Calculated properties

[GGA-PBEsol] Ir₂Si (#225) (remark: without LO-TO splitting): top zone-centre optical mode = 393 cm-1